Simulation summary

## AcCrPoO6 in No. 163
DFT-r2SCAN results
magnitude of the Cr spin magnetic moment with spin-orbit coupling: 2.17 μB

## Ba6Sr5Ca in No. 71
DFT-r2SCAN results
distance between the nearest barium and calcium atoms: 4.22 Å
distance between the nearest barium and strontium atoms: 4.26 Å

## Fr2NaCoF6 in C2/m
r2SCAN+U results
number of 3d electrons per cobalt atom in filled states: 6.6
centroid of the occupied Co 3d PDOS (E_VBM = 0): -4.26 eV
number of 2p electrons per fluorine atom in filled states: 5.7
centroid of the occupied F 2p PDOS (E_VBM = 0): -1.80 eV

## Ca2IrPdSn4 in No. 38
DFT-r2SCAN results
average atomic basin volume of calcium from Bader analysis: 14.2 Å^3
average atomic basin volume of iridium from Bader analysis: 26.5 Å^3
average atomic basin volume of palladium from Bader analysis: 23.2 Å^3
average atomic basin volume of tin from Bader analysis: 25.8 Å^3

## AuRhS2 in No. 15
DFT-HSE06 results
theoretical direct gap E_g^dir: 1.23 eV
theoretical E_g (with SOC): 1.00 eV
theoretical min. direct gap (incl. SOC): 1.16 eV

## ScMo5 in No. 65
DFT-r2SCAN results
unscreened Drude plasma energy: 5.64 eV
smallest principal Drude plasma energy ħω_p: 4.85 eV
lowest volume plasmon energy E_p: 11.01 eV
−ε′/ε″ (633 nm): 0.09
opaque-surface solar absorptance α_sol: 34 %
visible transmittance T_vis at a film thickness of 10 nm: 13 %

## AlSnS2 in No. 166
DFT-r2SCAN results
real part of the dielectric constant at a wavelength of 633 nm: 0.82
imaginary part of the dielectric function at 633 nm: 8.2

## Ca2Rh3Ir3B4 in No. 10
DFT-r2SCAN results
⟨ε_2^inter⟩ (800–2500 nm): 22